Simulation summary

A sheet of Pt3TeSSe4 was studied in PBEsol, where its energy of mixing from Pt3S2Se4 and Pt3Te2Se4 as such sheets equals 12.42 meV/atom.